Calculated properties

Fe7CoRh6(02-21) surface (space group R-3) by r²SCAN => vacuum work function 4.25 eV
Co3NiPt4(100) surface (space group P4/mmm) by r²SCAN => vacuum work function 4.76 eV
Co2Si3(0001) surface (space group P-3m1), without spin polarization by r²SCAN => vacuum work function 4.76 eV
Co3NiAlSi3(104) surface (space group P21), without spin polarization by r²SCAN => vacuum work function 4.85 eV
MnCr2VTe6(0001) surface (space group R-3) by r²SCAN => vacuum work function 4.43 eV
Mn3Al (space group P63/mmc), (30-31) surface by r²SCAN => vacuum work function 4.31 eV
Zr5CSb3 (space group P63/mcm), (10-10) surface by r²SCAN => vacuum work function 4.16 eV
Hf3O(01-12) surface (space group R-3c) by r²SCAN => vacuum work function 3.75 eV
Zr3V2CrAs3(116) surface (space group I4/mmm) by GGA-PBEsol => vacuum work function 3.99 eV
Fe5Si3(221) surface (space group Cmmm) by r²SCAN => vacuum work function 4.67 eV
LuCo2Zn4(310) surface (space group I4/mmm) by r²SCAN => vacuum work function 3.97 eV
A15 Nb3Si (space group Pm-3n), (221) surface by r²SCAN => vacuum work function 3.79 eV
FePdSi(101) surface (space group Pnma) by r²SCAN => vacuum work function 4.69 eV
Ta6ReAu(111) surface (space group Pm-3) by r²SCAN => vacuum work function 3.94 eV
FrRb2As(311) surface (space group Fm-3m) by r²SCAN => vacuum work function 1.67 eV
Sc2BiTe (space group P63/mmc), (10-11) surface by r²SCAN => vacuum work function 4.04 eV
NiTh4N4(110) surface (space group P4/nmm), without spin polarization by r²SCAN => vacuum work function 2.43 eV
HfN(11-20) surface (space group P63/mmc) by r²SCAN => vacuum work function 4.13 eV; vs lab value: HfN (Fm-3m): work function = 3.7 eV
Hf3Ta3Bi2(10-14) surface (space group R32) by r²SCAN => vacuum work function 3.64 eV
CrRu3 (space group P63/mmc), (20-21) surface by r²SCAN => vacuum work function 4.69 eV
Li3La2V4O12(100) surface (space group Cmmm) by r²SCAN => vacuum work function 2.42 eV
GaTi3N2 (space group P63/mmc), (10-12) surface by r²SCAN => vacuum work function 4.12 eV
Au2ZnGa3(101) surface (space group P4/nmm) by r²SCAN => vacuum work function 4.40 eV
PdBi2(001) surface (space group I4/mmm) by r²SCAN => vacuum work function 3.76 eV
V2Mn3Ga(01-12) surface (space group P-3m1) by r²SCAN => vacuum work function 4.52 eV
Mn2Cu(105) surface (space group I4/mmm) by r²SCAN => vacuum work function 4.20 eV
ScV2Pd4Sb4(102) surface (space group I-42m) by r²SCAN => vacuum work function 4.49 eV
ZrTiCr2Ge2 (space group P21/m), (11-2) surface by r²SCAN => vacuum work function 4.25 eV
Ti4Co2Pd3Sn4 (space group P42/nmc), (103) surface by r²SCAN => vacuum work function 4.04 eV
TaNbMn4Sn2 (space group P4/mmm), (112) surface by r²SCAN => vacuum work function 4.44 eV
Bi2Ir2O7(100) surface (space group Fd-3m) by r²SCAN => vacuum work function 4.74 eV
HfFe4P2(201) surface (space group P42/mnm) by r²SCAN => vacuum work function 4.31 eV